Calculated properties

Calculations on the band of the antisymmetric In-C stretch of CH3 bonded to In (one mode per cell) at the reacting site after the step O-H* + InMe3 → O-InMe2* + CH4 on (101) surface of α-cristobalite SiO₂ with 4.9 Q³ silanols/nm² (slab model with a cell area of 1.6 nm²) with rev-vdW-DF2 (remark: not checked against measurements; the product may have lower forms) yield an IR intensity per cell with the field normal to the surface of 0.0 km/mol.